PET-OMAD-S+D3(BJ) (machine-learned potential) predicts that MgTiRhAl (space group F-43m) has a softest optical mode frequency at q = 0 (negative if unstable) of 186.7 cm^-1.

r2SCAN+D3(BJ) gives Cs2NaRhI4Br2 (space group C2/m, monoclinic) (lattice parameters set to Rb2NaRhI4Br2 values) a softest optical mode frequency at q = 0 (negative if unstable) of 26.57 cm^-1, an average high-frequency dielectric constant of 4.144 and a long-wavelength index of refraction (isotropic average) of 2.036.

rVV10 predicts that BiSbAlS4Br (space group Cm, monoclinic) (-1.6% equibiaxial strain in (001)) has a softest optical mode frequency at q = 0 (negative if unstable) of 52.07 cm^-1.

r2SCAN predicts that ordered Cd0.2Hg0.4Zn0.4Te (space group Imm2, orthorhombic) has a softest optical mode frequency at q = 0 (negative if unstable) of 15.02 cm^-1, a mean phonon thermal conductivity κph at a temperature of 300 K of 1.121 W/m-K and a directionally averaged lattice thermal conductivity at 300 K without isotope scattering of 1.135 W/m-K.